First-principles data

According to transition-state theory on r2SCAN+rVV10, H2O adsorbed on a full inhibitor layer of trimethylamine (bound by NMe3 → C3H8N* + ½ H2; 3.2 per nm²) on clean Ru(0001) surface (surface cell area 1.57 nm²) (remark: this method missed its lab check on layers' densities and losses; includes a rearrangement of the surface) has a Arrhenius activation energy of molecular desorption (250 °C) of 0.51 eV, a log10 of the prefactor of molecular desorption in s⁻¹ (250 °C) of 14.9, a log10 of the rate constant of molecular desorption in s⁻¹ (150 °C) of 8.8, a log10 of the rate constant of molecular desorption in s⁻¹ (250 °C) of 10.0, a log10 of the rate constant of molecular desorption in s⁻¹ (350 °C) of 10.8 and a log10 of the rate constant of molecular desorption in s⁻¹ (450 °C) of 11.3.
According to transition-state theory on ωB97M-V//r2SCAN+rVV10, triisobutylaluminium adsorbed on a full inhibitor layer of (dimethylamino)trimethylsilane (bound by SiMe3(NMe2) + H* → SiC3H9* + C2H7N; 0.7 per nm²) on SiOCH model surface of methylated a-SiO2 (2.8 Si-CH3/nm², 1.4 OH/nm²) (surface cell area 1.45 nm²) (remark: not checked against measurements; one patch of a glass that a learned potential made; the slab may have a lower form; with estimated vibrations) has a Arrhenius activation energy of molecular desorption (250 °C) of 0.86 eV, a log10 of the rate constant of molecular desorption in s⁻¹ (150 °C) of 9.2, a log10 of the rate constant of molecular desorption in s⁻¹ (250 °C) of 11.2 and a log10 of the rate constant of molecular desorption in s⁻¹ (350 °C) of 12.5.
According to transition-state theory on optB88-vdW//r2SCAN+rVV10, (cyclopentadienyl)indium adsorbed on a full inhibitor layer of (dimethylamino)trimethylsilane (bound by SiMe3(NMe2) + H* → SiC3H9* + C2H7N; 2.5 per nm²), less one molecule per cell, on a-HfO2 with a surface OH coverage of 6.7 per nm² (surface cell area 1.19 nm²) (remark: not checked against measurements; one patch of a glass that a learned potential made; with estimated vibrations) has a Arrhenius activation energy of molecular desorption (250 °C) of 0.75 eV, a log10 of the rate constant of molecular desorption in s⁻¹ (150 °C) of 7.1, a log10 of the rate constant of molecular desorption in s⁻¹ (250 °C) of 8.9 and a log10 of the rate constant of molecular desorption in s⁻¹ (350 °C) of 10.0.
At the transition-state theory on r2SCAN+rVV10 level, dimethylbis(methylcyclopentadienyl)hafnium adsorbed on a full inhibitor layer of aniline (bound by aniline → C6H6N* + ½ H2; 2.7 per nm²) on clean W(110) surface (surface cell area 1.48 nm²) (remark: not checked against measurements; with estimated vibrations) shows a Arrhenius activation energy of molecular desorption (250 °C) of 0.77 eV, a log10 of the prefactor of molecular desorption in s⁻¹ (250 °C) of 18.4, a log10 of the rate constant of molecular desorption in s⁻¹ (150 °C) of 9.2, a log10 of the rate constant of molecular desorption in s⁻¹ (250 °C) of 11.0 and a log10 of the rate constant of molecular desorption in s⁻¹ (350 °C) of 12.1.
According to transition-state theory on optB88-vdW//r2SCAN+rVV10, MoCl5 adsorbed on Mo(110), with half a layer of O in threefold hollows (2×1) (1.12 nm² cell) (remark: not checked against measurements; includes a rearrangement of the surface; the adsorbed molecule has a nearly broken bond) has a Arrhenius activation energy of molecular desorption (250 °C) of 2.66 eV, a log10 of the rate constant of molecular desorption in s⁻¹ (150 °C) of -13.9, a log10 of the rate constant of molecular desorption in s⁻¹ (250 °C) of -7.9, a log10 of the rate constant of molecular desorption in s⁻¹ (350 °C) of -3.8 and a log10 of the rate constant of molecular desorption in s⁻¹ (450 °C) of -0.8.
At the transition-state theory on optB88-vdW//r2SCAN+rVV10 level, tris(cyclopentadienyl)lanthanum adsorbed on a full inhibitor layer of butanethiol (bound by BuSH → C4H9S* + ½ H2; 5.6 per nm²), less one molecule per cell, on bare TiN(100) (1.78 nm² cell) (remark: not checked against measurements; the reference layer relaxed to a lower form; with estimated vibrations) shows a Arrhenius activation energy of molecular desorption (250 °C) of 1.12 eV, a log10 of the rate constant of molecular desorption in s⁻¹ (150 °C) of 4.6, a log10 of the rate constant of molecular desorption in s⁻¹ (250 °C) of 7.2 and a log10 of the rate constant of molecular desorption in s⁻¹ (350 °C) of 8.9.